Calculated properties

When the NiFe(11-20) surface [P-6m2] (4.9 Å thick film) is calculated with DFT (PBEsol), the net magnetic moment μ is 1.75 μB per atom. When the PdNi(100) surface [C2/m] (17.1 Å thick film) is calculated with DFT (PBEsol), the net magnetic moment μ is 0.54 μB per atom. We ran rev-vdW-DF2 on FeBiSbTe4 [R3m] and found that its net magnetic moment μ is 0.54 μB per atom. We ran DFT (PBE) on the ZrMnAuIn(110) surface [P4mm] (7.4 Å thick film) and found that its net magnetic moment μ is 0.79 μB per atom.